Computed values

- Ti4MnIr [P4/mmm]: r²SCAN ⟨ε_2^inter⟩ (800–2500 nm) 39
- LaRhAs [I41md]: r²SCAN ⟨ε_2^inter⟩ (800–2500 nm) 20
- Sn9YCa2 [P4/mmm]: r²SCAN ⟨ε_2^inter⟩ (800–2500 nm) 79
- Bi2Zr6Mg [P-62m]: r²SCAN ⟨ε_2^inter⟩ (800–2500 nm) 29